Simulation summary

AlN (space group #216) (shear plane (111), shear direction [11̄0], remaining stresses zero) was studied in GGA-PBEsol, where its τ_true(γ = 21%) equals 11.0 GPa, its τ_true(γ = 24.5%) equals 11.7 GPa, its τ_true(γ = 28%) equals 12.1 GPa, its τ_true(γ = 31.5%) equals 12.0 GPa and its τ_true(γ = 35%) equals 10.3 GPa.

Within GGA-PBEsol, PtSi (space group #62) (structure type MnP, b < a < c, shear plane (010), shear direction [100], all other σ_ij = 0) (remark: in r2SCAN the structure is unstable, or nearly so, even before it's strained) is found to have a τ_true(γ = 21%) of 6.51 GPa, a τ_true(γ = 24.5%) of 6.98 GPa, a τ_true(γ = 28%) of 7.32 GPa, a τ_true(γ = 29.8%) of 7.38 GPa, a τ_true(γ = 31.5%) of 7.32 GPa and a τ_true(γ = 32.4%) of 7.18 GPa.

Within RPBE, Co (space group #194) ([11̄00] shear on (0001) at fixed hydrostatic p = 4 GPa, other σ_ij relaxed, σ and ε taken with respect to the unsheared state at p) is found to have a τ_true(γ = 1.4%) of 1.36 GPa, a τ_true(γ = 3.5%) of 3.31 GPa, a τ_true(γ = 5.2%) of 4.75 GPa, a τ_true(γ = 6.1%) of 5.31 GPa, a τ_true(γ = 7%) of 5.77 GPa and a τ_true(γ = 7.9%) of 5.98 GPa.

Within GGA-PBEsol, Ni (space group #225) (shear plane (111), shear direction [1̄1̄2], remaining stresses zero) is found to have a τ_true(γ = 1.4%) of 1.22 GPa, a τ_true(γ = 3.5%) of 3.20 GPa, a τ_true(γ = 7%) of 6.70 GPa, a τ_true(γ = 10.5%) of 10.1 GPa and a τ_true(γ = 14%) of 13.2 GPa.

Within r²SCAN, TaN (space group #189) (ε phase, shear on (011̄0) toward [0001] with the other five stress components relaxed) is found to have a τ_true(γ = 1.4%) of 2.85 GPa, a τ_true(γ = 3.5%) of 7.07 GPa, a τ_true(γ = 7%) of 13.8 GPa, a τ_true(γ = 10.5%) of 19.8 GPa, a τ_true(γ = 14%) of 24.8 GPa and a τ_true(γ = 17.5%) of 28.6 GPa.

SnO2 (space group P42/mnm) (rutile-type structure, in shear on (110) along [001], other stresses relaxed) was studied in r²SCAN, where its τ_true(γ = 1.4%) equals 1.39 GPa, its τ_true(γ = 3.5%) equals 3.47 GPa, its τ_true(γ = 7%) equals 6.87 GPa, its τ_true(γ = 10.5%) equals 10.1 GPa, its τ_true(γ = 14%) equals 13.2 GPa and its τ_true(γ = 17.5%) equals 15.9 GPa.

MgF2 (space group P42/mnm) (rutile-type structure, in shear on (110) along [001], other stresses relaxed) was studied in RPBE, where its τ_true(γ = 1.4%) equals 0.68 GPa, its τ_true(γ = 3.5%) equals 1.68 GPa, its τ_true(γ = 7%) equals 3.33 GPa, its τ_true(γ = 10.5%) equals 4.90 GPa, its τ_true(γ = 14%) equals 6.35 GPa and its τ_true(γ = 17.5%) equals 7.56 GPa.

Within GGA-PBEsol, AlAs (space group F-43m) (under a constant hydrostatic pressure of 4 GPa, in shear on (111) along [11-2], other stresses relaxed, stress and strain counted from the hydrostatic state) is found to have a τ_true(γ = 21%) of 3.78 GPa, a τ_true(γ = 24.5%) of 3.96 GPa, a τ_true(γ = 28%) of 3.97 GPa and a τ_true(γ = 31.5%) of 3.88 GPa.

Within r²SCAN, HfB2 (space group P6/mmm) (AlB2-type structure, in shear on (0001) along [2-1-10], other stresses relaxed) is found to have a τ_true(γ = 21%) of 41.8 GPa, a τ_true(γ = 24.5%) of 43.8 GPa, a τ_true(γ = 28%) of 44.3 GPa, a τ_true(γ = 31.5%) of 43.6 GPa and a τ_true(γ = 35%) of 41.9 GPa.

TiAl (space group #123) (L10 phase, relaxed shear along [11̄0] on the (110) plane) was studied in RPBE, where its τ_true(γ = 21%) equals 6.64 GPa, its τ_true(γ = 22.1%) equals 6.70 GPa, its τ_true(γ = 24.5%) equals 6.52 GPa and its τ_true(γ = 28%) equals 4.86 GPa.

Within r²SCAN, MgAl₂O₄ (space group #227) (spinel-type structure, shear on the (111) plane in the [1̄1̄2] direction, remaining stresses relaxed to zero) (remark: past the first instability in r2SCAN) is found to have a τ_true(γ = 24.5%) of 19.9 GPa, a τ_true(γ = 28%) of 20.8 GPa, a τ_true(γ = 31.5%) of 20.7 GPa and a τ_true(γ = 35%) of 19.0 GPa.

NiSi₂ (space group #225) (fluorite structure, (001)[110] shear, other stress components relaxed) was studied in GGA-PBEsol, where its τ_true(γ = 1.4%) equals 1.14 GPa, its τ_true(γ = 3.5%) equals 2.78 GPa, its τ_true(γ = 7%) equals 5.22 GPa, its τ_true(γ = 10.5%) equals 7.24 GPa, its τ_true(γ = 14%) equals 8.99 GPa and its τ_true(γ = 17.5%) equals 11.1 GPa.

Within GGA-PBEsol, NbSi2 (space group P6222) (C40 structure, in shear on (0001) along [-12-10], other stresses relaxed) is found to have a τ_true(γ = 21%) of 22.0 GPa, a τ_true(γ = 21.9%) of 21.8 GPa, a τ_true(γ = 22.8%) of 9.72 GPa and a τ_true(γ = 24.5%) of 7.33 GPa.

FeAl (space group Pm-3m) (in shear on (112) along [-1-11], other stresses relaxed) was studied in r²SCAN (remark: a lower, probably false magnetic state was set aside; run without spin, though a magnetic state lies lower at the highest stress), where its τ_true(γ = 1.4%) equals 1.27 GPa, its τ_true(γ = 3.5%) equals 3.10 GPa and its τ_true(γ = 7%) equals 5.95 GPa.

Within RPBE, InAs (space group #216) (shear plane (001), shear direction [100], remaining stresses zero) is found to have a τ_true(γ = 21%) of 6.02 GPa, a τ_true(γ = 24.5%) of 6.64 GPa, a τ_true(γ = 28%) of 7.13 GPa, a τ_true(γ = 29.8%) of 7.14 GPa, a τ_true(γ = 30.6%) of 7.06 GPa and a τ_true(γ = 31.5%) of 6.78 GPa.

GaN (space group #216) (shear plane (111), shear direction [112̄], remaining stresses zero) was studied in GGA-PBEsol, where its τ_true(γ = 42%) equals 15.8 GPa, its τ_true(γ = 45.5%) equals 16.1 GPa, its τ_true(γ = 49%) equals 16.0 GPa and its τ_true(γ = 52.5%) equals 14.6 GPa.

GaSb (space group #216) (shear plane (001), shear direction [100], remaining stresses zero) was studied in RPBE, where its τ_true(γ = 21%) equals 5.95 GPa, its τ_true(γ = 22.8%) equals 6.15 GPa, its τ_true(γ = 24.5%) equals 6.21 GPa, its τ_true(γ = 26.2%) equals 6.14 GPa and its τ_true(γ = 28%) equals 5.90 GPa.

Within GGA-PBEsol, Ru (space group P63/mmc) (in shear on (0001) along [2-1-10], other stresses relaxed) (remark: past the first instability in r2SCAN) is found to have a τ_true(γ = 10.5%) of 18.0 GPa, a τ_true(γ = 14%) of 20.2 GPa, a τ_true(γ = 15.9%) of 20.5 GPa, a τ_true(γ = 17.5%) of 20.3 GPa, a τ_true(γ = 18.4%) of 20.0 GPa and a τ_true(γ = 19.2%) of 19.4 GPa.

In₂O₃ (space group #206) (bixbyite-type, (011)[111̄] shear, remaining stresses relaxed) was studied in r²SCAN, where its τ_true(γ = 1.4%) equals 0.89 GPa, its τ_true(γ = 3.5%) equals 2.23 GPa, its τ_true(γ = 7%) equals 4.42 GPa, its τ_true(γ = 10.5%) equals 6.53 GPa, its τ_true(γ = 14%) equals 8.53 GPa and its τ_true(γ = 17.5%) equals 10.3 GPa.